Calculated properties

Compound; Case; Functional; Activation barrier from the separately adsorbed reactants [eV]
reaction Ru(CH2CHCHCH2)(PhEt)* + O* → Ru(CH2CHCCH2)(PhEt)* + OH* on Ru(10-15); PhEt: ethylbenzene; RPBE//rev-vdW-DF2; 2.32